Formula; Symmetry; Theory; Formation energy [eV per atom]
Ta5Mn intermetallic; C2/m, monoclinic; r2SCAN; 0.02
Zr4IrPt; P4/mcc; r2SCAN; -0.78
CaPd3 intermetallic; R-3m, rhombohedral; r2SCAN; -0.57
YZr8 intermetallic; I4/mmm, tetragonal; r2SCAN; 0.11